Computed values

Task: estimate the vdW-DF2 result for Ru(EtCp)2 adsorbed on bare RuAl(110) (coverage 1.00 per nm², reacted: split into RuC14H17 (on Al and Ru) and H (on Ru), 2 Ru-C and 1 C-H bonds opened) (remark: the same calculation in r2SCAN+rVV10 missed its lab check; other products may be lower).
Answer: reactive adsorption energy from the gas (negative if exothermic) 0.11 eV

Q: What does r2SCAN+rVV10 give for HfCp(NMe2)3 adsorbed on hydroxylated rutile SnO2(110), with 4.7 terminal OH and 4.7 bridging OH per nm² (coverage 0.78 per nm², reacted: HfC11H24N3 (with H from the surface, on O)) (remark: not checked against measurements; depends on the slab's thickness; other products may be lower)?
A: The reactive adsorption energy from the gas (negative if exothermic) is -1.73 eV.

Q: What does r2SCAN+rVV10 give for InMe3 adsorbed on fluorinated bixbyite In2O3(111), with 10.1 F per nm² (coverage 0.56 per nm², reacted: split into InC2H6 (on F and O) and CH3 (on O), 1 In-C bond opened) (remark: not checked against measurements; electrons probably enter the slab's conduction band, so it's sensitive to the cell and method; one of several forms of this termination; other products may be lower)?
A: The reactive adsorption energy from the gas (negative if exothermic) is -2.18 eV.

Task: estimate the r2SCAN+rVV10 result for MoF6 on monoclinic HfO2(001) after fluorination to 7.6 bridging F per square nanometre (coverage 0.95 per nm², reacted: split into MoF5 (on Hf and O) and F (on Hf), 1 Mo-F bond opened) (remark: not checked against measurements; one of several forms of this termination; the surface is metastable, as it has a lower form; other products may be lower).
Answer: reactive adsorption energy from the gas (negative if exothermic) -1.95 eV

Q: What does vdW-DF2 give for Br2 adsorbed on TiN(111), with a full layer of NH in the places of the next N (coverage 1.08 per nm², reacted: split into Br (on Ti) and Br (unbound), 1 Br-Br bond opened) (remark: not checked against measurements; an idealized termination)?
A: The reactive adsorption energy from the gas (negative if exothermic) is -2.75 eV.

Q: What does rev-vdW-DF2 give for SiH2Cl2 adsorbed on the Mo(110)(2×1)-O surface with O in threefold hollows at 1/2 ML (coverage 0.89 per nm², reacted: split into SiH2Cl (on O) and Cl (on Mo), 1 Si-Cl bond opened) (remark: not checked against measurements; other products may be lower)?
A: The reactive adsorption energy from the gas (negative if exothermic) is -1.66 eV.

Q: What does RPBE-D3//r2SCAN+rVV10 give for SiH2Cl2/In0.5Ga0.5As(110), clean surface (coverage 0.69 per nm², reacted: split into SiH2Cl (on As) and Cl (on Ga), 1 Si-Cl bond opened) (remark: the same calculation in r2SCAN+rVV10 missed its lab check; the alloy is an ordered stand-in; other products may be lower)?
A: The reactive adsorption energy from the gas (negative if exothermic) is -1.08 eV.

Q: What does rev-vdW-DF2 give for SiH2I2 on clean Co(0001) (coverage 1.19 per nm², reacted: split into SiH (on Co), H (on Co) and 2 × I (on Co), 1 Si-H and 2 I-Si bonds opened) (remark: the same calculation in r2SCAN+rVV10 missed its lab check; other products may be lower)?
A: The reactive adsorption energy from the gas (negative if exothermic) is -4.19 eV.

Q: What does r2SCAN+rVV10 give for monomeric trimethylaluminum on bare AlN(10-10) (coverage 1.08 per nm², reacted: split into AlC2H6 (on Al and N) and CH3 (on Al), 1 Al-C bond opened) (remark: not checked against measurements; counts from the monomer, though the vapour can be largely dimers; other products may be lower)?
A: The reactive adsorption energy from the gas (negative if exothermic) is -3.50 eV.

Task: estimate the HSE06-D3//r2SCAN+rVV10 result for Ta(NMe2)5 adsorbed on α-cristobalite SiO2(101) with 4.9 single silanols per nm² (coverage 0.61 per nm², reacted: TaC10H31N5 (with H from the surface, on O)) (remark: the same calculation in r2SCAN+rVV10 missed its lab check; other products may be lower).
Answer: reactive adsorption energy from the gas (negative if exothermic) -1.88 eV

Q: What does r2SCAN+rVV10 give for N2O on clean Ru(0001) (coverage 0.99 per nm², reacted: split into N2 (on Ru) and O (on Ru), 1 N-O bond opened) (remark: this method missed its lab check; other products may be lower)?
A: The reactive adsorption energy from the gas (negative if exothermic) is -4.36 eV.

Task: estimate the rev-vdW-DF2 result for HfCp2Me2 adsorbed on W(110), with half a layer of O in threefold hollows (2×1) (coverage 0.88 per nm², reacted: split into HfC11H13 (on O) and CH3 (on W), 1 Hf-C bond opened) (remark: not checked against measurements; other products may be lower).
Answer: reactive adsorption energy from the gas (negative if exothermic) -1.86 eV